Calculated properties

Formula & System & Method & Remark & Hafnium 4f7/2 ionisation energy referred to the adsorbate-free surface's vacuum level after calibration against a single measured line [eV] \\
\hline
am-SiO$_{2}$ with a surface concentration of 4.1 Si-CH$_{3}$ moieties per nm² & Hf atom (bonded to 4 Br, and to 2 O of the surface) of intact adsorbed HfBr4, coverage = 0.69/nm2 & PBEsol ΔSCF on r2SCAN+rVV10 geometries & its lab check passed, but had no case like this; one small patch, and a learned potential made the glass; its calibration, in a metal, may not carry over; less sure for a transition metal in a compound & 21.62 \\
amorphous HfO2 with 6.7 OH per nm² & surface Hf atom (bonded to 6 O, and to N of the adsorbate; 3.3 Å below the adsorbate-free surface's top heavy atom) beside intact adsorbed 1,2,4-triazole, coverage 0.84 per nm² & PBEsol ΔSCF on r2SCAN+rVV10 geometries & its lab check passed, but had no case like this; one small patch, and a learned potential made the glass; its calibration, in a metal, may not carry over; less sure for a transition metal in a compound & 20.46 \\